First-principles data

binary-encounter-Bethe (BEB) theory on G0W0 levels//ωB97X-D3(BJ) gives gaseous Co(vtms)(CO)2(NO) (name: dicarbonyl(nitrosyl)(vinyltrimethylsilane)cobalt) (remark: not checked against measurements; spin-contaminated) a Maxwellian electron-impact ionization rate coefficient at T_e = 2 eV of 8.4e-16 m³/s, a Maxwellian electron-impact ionization rate coefficient at T_e = 3 eV of 6e-15 m³/s, a Maxwellian electron-impact ionization rate coefficient at T_e = 5 eV of 3.8e-14 m³/s and a Maxwellian electron-impact ionization rate coefficient at T_e = 10 eV of 2e-13 m³/s.
binary-encounter-Bethe (BEB) theory on G0W0 levels//ωB97X-D3(BJ) predicts that gaseous ZnEt(iPr) (name: ethyl(isopropyl)zinc) (remark: not checked against measurements) has a Maxwellian electron-impact ionization rate coefficient at T_e = 2 eV of 5.3e-16 m³/s, a Maxwellian electron-impact ionization rate coefficient at T_e = 3 eV of 4e-15 m³/s, a Maxwellian electron-impact ionization rate coefficient at T_e = 5 eV of 2.5e-14 m³/s and a Maxwellian electron-impact ionization rate coefficient at T_e = 10 eV of 1.3e-13 m³/s.
binary-encounter-Bethe (BEB) theory on G0W0 levels//ωB97X-D3(BJ) predicts that gaseous Zr(OMe)4 (name: tetramethoxozirconium) (remark: not checked against measurements) has a Maxwellian electron-impact ionization rate coefficient at T_e = 2 eV of 5.5e-16 m³/s, a Maxwellian electron-impact ionization rate coefficient at T_e = 3 eV of 4.6e-15 m³/s, a Maxwellian electron-impact ionization rate coefficient at T_e = 5 eV of 3e-14 m³/s and a Maxwellian electron-impact ionization rate coefficient at T_e = 10 eV of 1.6e-13 m³/s.
binary-encounter-Bethe (BEB) theory on G0W0 levels//ωB97X-D3(BJ) predicts that gaseous BF(OH2) (name: aquafluoroboron) (remark: not checked against measurements) has a Maxwellian electron-impact ionization rate coefficient at T_e = 2 eV of 9.4e-17 m³/s, a Maxwellian electron-impact ionization rate coefficient at T_e = 3 eV of 8.3e-16 m³/s, a Maxwellian electron-impact ionization rate coefficient at T_e = 5 eV of 5.8e-15 m³/s and a Maxwellian electron-impact ionization rate coefficient at T_e = 10 eV of 3.3e-14 m³/s.
binary-encounter-Bethe (BEB) theory on Hartree-Fock orbitals with an ωB97M-V threshold gives gaseous P(NEt2)2(OH) (name: bis(diethylamino)(hydroxy)phosphine) (remark: not checked against measurements) a Maxwellian electron-impact ionization rate coefficient at T_e = 2 eV of 9.7e-16 m³/s, a Maxwellian electron-impact ionization rate coefficient at T_e = 3 eV of 6.3e-15 m³/s, a Maxwellian electron-impact ionization rate coefficient at T_e = 5 eV of 3.8e-14 m³/s and a Maxwellian electron-impact ionization rate coefficient at T_e = 10 eV of 2e-13 m³/s.
binary-encounter-Bethe (BEB) theory on G0W0 levels//ωB97X-D3(BJ) gives gaseous Ru(EtCp)Me (name: (ethylcyclopentadienyl)(methyl)ruthenium) (remark: not checked against measurements) a Maxwellian electron-impact ionization rate coefficient at T_e = 2 eV of 2e-15 m³/s, a Maxwellian electron-impact ionization rate coefficient at T_e = 3 eV of 1.1e-14 m³/s, a Maxwellian electron-impact ionization rate coefficient at T_e = 5 eV of 5.5e-14 m³/s and a Maxwellian electron-impact ionization rate coefficient at T_e = 10 eV of 2.4e-13 m³/s.
binary-encounter-Bethe (BEB) theory on G0W0 levels//ωB97X-D3(BJ) gives gaseous Cu(acac)2 (name: bis(acetylacetonato)copper) (remark: not checked against measurements) a Maxwellian electron-impact ionization rate coefficient at T_e = 2 eV of 9.1e-16 m³/s, a Maxwellian electron-impact ionization rate coefficient at T_e = 3 eV of 6.7e-15 m³/s, a Maxwellian electron-impact ionization rate coefficient at T_e = 5 eV of 4.2e-14 m³/s and a Maxwellian electron-impact ionization rate coefficient at T_e = 10 eV of 2.2e-13 m³/s.
binary-encounter-Bethe (BEB) theory on Hartree-Fock orbitals with an ωB97M-V threshold gives gaseous Pd(OH)(Me-amd) (name: (N,N'-dimethylacetamidinato)(hydroxo)palladium) (remark: not checked against measurements) a Maxwellian electron-impact ionization rate coefficient at T_e = 2 eV of 5.5e-16 m³/s, a Maxwellian electron-impact ionization rate coefficient at T_e = 3 eV of 3.9e-15 m³/s, a Maxwellian electron-impact ionization rate coefficient at T_e = 5 eV of 2.4e-14 m³/s and a Maxwellian electron-impact ionization rate coefficient at T_e = 10 eV of 1.3e-13 m³/s.
binary-encounter-Bethe (BEB) theory on G0W0 levels//ωB97X-D3(BJ) gives gaseous BFI (name: fluoroiodoboron) (remark: not checked against measurements) a Maxwellian electron-impact ionization rate coefficient at T_e = 2 eV of 3.4e-16 m³/s, a Maxwellian electron-impact ionization rate coefficient at T_e = 3 eV of 2.5e-15 m³/s, a Maxwellian electron-impact ionization rate coefficient at T_e = 5 eV of 1.4e-14 m³/s and a Maxwellian electron-impact ionization rate coefficient at T_e = 10 eV of 6.5e-14 m³/s.
binary-encounter-Bethe (BEB) theory on G0W0 levels//ωB97X-D3(BJ) gives gaseous MgCp(SMe) (name: (cyclopentadienyl)(methanethiolato)magnesium) (remark: not checked against measurements) a Maxwellian electron-impact ionization rate coefficient at T_e = 2 eV of 1.2e-15 m³/s, a Maxwellian electron-impact ionization rate coefficient at T_e = 3 eV of 7.5e-15 m³/s, a Maxwellian electron-impact ionization rate coefficient at T_e = 5 eV of 4e-14 m³/s and a Maxwellian electron-impact ionization rate coefficient at T_e = 10 eV of 1.8e-13 m³/s.
binary-encounter-Bethe (BEB) theory on G0W0 levels//ωB97X-D3(BJ) gives gaseous TaCl2I (name: dichloroiodotantalum) (remark: not checked against measurements; a ground state's spin is unsure) a Maxwellian electron-impact ionization rate coefficient at T_e = 2 eV of 9e-16 m³/s, a Maxwellian electron-impact ionization rate coefficient at T_e = 3 eV of 6e-15 m³/s, a Maxwellian electron-impact ionization rate coefficient at T_e = 5 eV of 3.3e-14 m³/s and a Maxwellian electron-impact ionization rate coefficient at T_e = 10 eV of 1.5e-13 m³/s.
binary-encounter-Bethe (BEB) theory on G0W0 levels//ωB97X-D3(BJ) predicts that gaseous SiH2(NiPr2) (name: (diisopropylamido)dihydridosilicon) (remark: not checked against measurements) has a Maxwellian electron-impact ionization rate coefficient at T_e = 2 eV of 9.1e-16 m³/s, a Maxwellian electron-impact ionization rate coefficient at T_e = 3 eV of 5.9e-15 m³/s, a Maxwellian electron-impact ionization rate coefficient at T_e = 5 eV of 3.5e-14 m³/s and a Maxwellian electron-impact ionization rate coefficient at T_e = 10 eV of 1.7e-13 m³/s.
binary-encounter-Bethe (BEB) theory on G0W0 levels//ωB97X-D3(BJ) gives gaseous AsH2(NEt2) (name: (diethylamino)arsine) (remark: not checked against measurements) a Maxwellian electron-impact ionization rate coefficient at T_e = 2 eV of 5.9e-16 m³/s, a Maxwellian electron-impact ionization rate coefficient at T_e = 3 eV of 4.4e-15 m³/s, a Maxwellian electron-impact ionization rate coefficient at T_e = 5 eV of 2.8e-14 m³/s and a Maxwellian electron-impact ionization rate coefficient at T_e = 10 eV of 1.4e-13 m³/s.
binary-encounter-Bethe (BEB) theory on G0W0 levels//ωB97X-D3(BJ) predicts that gaseous PCl2(NHMe) (name: dichloro(methylamino)phosphine) (remark: not checked against measurements) has a Maxwellian electron-impact ionization rate coefficient at T_e = 2 eV of 3.8e-16 m³/s, a Maxwellian electron-impact ionization rate coefficient at T_e = 3 eV of 3.3e-15 m³/s, a Maxwellian electron-impact ionization rate coefficient at T_e = 5 eV of 2.2e-14 m³/s and a Maxwellian electron-impact ionization rate coefficient at T_e = 10 eV of 1.1e-13 m³/s.
binary-encounter-Bethe (BEB) theory on G0W0 levels//ωB97X-D3(BJ) predicts that gaseous ZrF(NH2) (name: amidofluorozirconium) (remark: not checked against measurements; a ground state's spin is unsure) has a Maxwellian electron-impact ionization rate coefficient at T_e = 2 eV of 1.3e-15 m³/s, a Maxwellian electron-impact ionization rate coefficient at T_e = 3 eV of 6e-15 m³/s, a Maxwellian electron-impact ionization rate coefficient at T_e = 5 eV of 2.4e-14 m³/s and a Maxwellian electron-impact ionization rate coefficient at T_e = 10 eV of 8.8e-14 m³/s.
binary-encounter-Bethe (BEB) theory on G0W0 levels//ωB97X-D3(BJ) gives gaseous AsH2(iPr) (name: isopropylarsine) (remark: not checked against measurements) a Maxwellian electron-impact ionization rate coefficient at T_e = 2 eV of 4e-16 m³/s, a Maxwellian electron-impact ionization rate coefficient at T_e = 3 eV of 3.2e-15 m³/s, a Maxwellian electron-impact ionization rate coefficient at T_e = 5 eV of 2e-14 m³/s and a Maxwellian electron-impact ionization rate coefficient at T_e = 10 eV of 1e-13 m³/s.
binary-encounter-Bethe (BEB) theory on G0W0 levels//ωB97X-D3(BJ) gives gaseous SiMe2(NHSiMe3) (name: dimethyl(trimethylsilylamido)silicon) (remark: not checked against measurements) a Maxwellian electron-impact ionization rate coefficient at T_e = 2 eV of 1e-15 m³/s, a Maxwellian electron-impact ionization rate coefficient at T_e = 3 eV of 6.6e-15 m³/s, a Maxwellian electron-impact ionization rate coefficient at T_e = 5 eV of 3.9e-14 m³/s and a Maxwellian electron-impact ionization rate coefficient at T_e = 10 eV of 1.9e-13 m³/s.
binary-encounter-Bethe (BEB) theory on G0W0 levels//ωB97X-D3(BJ) gives gaseous SiCl3(OSiMe3) (name: trichloro(trimethylsiloxy)silane) (remark: not checked against measurements) a Maxwellian electron-impact ionization rate coefficient at T_e = 2 eV of 3.7e-16 m³/s, a Maxwellian electron-impact ionization rate coefficient at T_e = 3 eV of 3.9e-15 m³/s, a Maxwellian electron-impact ionization rate coefficient at T_e = 5 eV of 3e-14 m³/s and a Maxwellian electron-impact ionization rate coefficient at T_e = 10 eV of 1.7e-13 m³/s.
binary-encounter-Bethe (BEB) theory on G0W0 levels//ωB97X-D3(BJ) gives gaseous Zr(CF3)Cl3 (name: trichloro(trifluoromethyl)zirconium) (remark: not checked against measurements) a Maxwellian electron-impact ionization rate coefficient at T_e = 2 eV of 1.9e-16 m³/s, a Maxwellian electron-impact ionization rate coefficient at T_e = 3 eV of 2.2e-15 m³/s, a Maxwellian electron-impact ionization rate coefficient at T_e = 5 eV of 1.8e-14 m³/s and a Maxwellian electron-impact ionization rate coefficient at T_e = 10 eV of 1.1e-13 m³/s.
binary-encounter-Bethe (BEB) theory on Hartree-Fock orbitals with an ωB97M-V threshold gives gaseous Se(NH2)(OtBu) (name: amido(tert-butoxo)selenium) (remark: not checked against measurements) a Maxwellian electron-impact ionization rate coefficient at T_e = 2 eV of 5.3e-16 m³/s, a Maxwellian electron-impact ionization rate coefficient at T_e = 3 eV of 3.7e-15 m³/s, a Maxwellian electron-impact ionization rate coefficient at T_e = 5 eV of 2.3e-14 m³/s and a Maxwellian electron-impact ionization rate coefficient at T_e = 10 eV of 1.2e-13 m³/s.
binary-encounter-Bethe (BEB) theory on G0W0 levels//ωB97X-D3(BJ) gives gaseous Ta(NtBu)(OH) (name: (tert-butylimido)(hydroxo)tantalum) (remark: not checked against measurements; spin-contaminated) a Maxwellian electron-impact ionization rate coefficient at T_e = 2 eV of 1.7e-15 m³/s, a Maxwellian electron-impact ionization rate coefficient at T_e = 3 eV of 8.9e-15 m³/s, a Maxwellian electron-impact ionization rate coefficient at T_e = 5 eV of 4.2e-14 m³/s and a Maxwellian electron-impact ionization rate coefficient at T_e = 10 eV of 1.8e-13 m³/s.
binary-encounter-Bethe (BEB) theory on G0W0 levels//ωB97X-D3(BJ) predicts that gaseous AlCl(OiPr) (name: chloro(isopropoxo)aluminium) (remark: not checked against measurements) has a Maxwellian electron-impact ionization rate coefficient at T_e = 2 eV of 4.3e-16 m³/s, a Maxwellian electron-impact ionization rate coefficient at T_e = 3 eV of 3.5e-15 m³/s, a Maxwellian electron-impact ionization rate coefficient at T_e = 5 eV of 2.3e-14 m³/s and a Maxwellian electron-impact ionization rate coefficient at T_e = 10 eV of 1.2e-13 m³/s.
binary-encounter-Bethe (BEB) theory on G0W0 levels//ωB97X-D3(BJ) gives gaseous AlH(SiH3) (name: hydrido(silyl)aluminium) (remark: not checked against measurements) a Maxwellian electron-impact ionization rate coefficient at T_e = 2 eV of 7.2e-16 m³/s, a Maxwellian electron-impact ionization rate coefficient at T_e = 3 eV of 4.3e-15 m³/s, a Maxwellian electron-impact ionization rate coefficient at T_e = 5 eV of 2.1e-14 m³/s and a Maxwellian electron-impact ionization rate coefficient at T_e = 10 eV of 8.8e-14 m³/s.
binary-encounter-Bethe (BEB) theory on G0W0 levels//ωB97X-D3(BJ) predicts that gaseous NFCl (name: chlorofluoronitrogen) (remark: not checked against measurements) has a Maxwellian electron-impact ionization rate coefficient at T_e = 2 eV of 5.4e-17 m³/s, a Maxwellian electron-impact ionization rate coefficient at T_e = 3 eV of 6e-16 m³/s, a Maxwellian electron-impact ionization rate coefficient at T_e = 5 eV of 5.1e-15 m³/s and a Maxwellian electron-impact ionization rate coefficient at T_e = 10 eV of 3.2e-14 m³/s.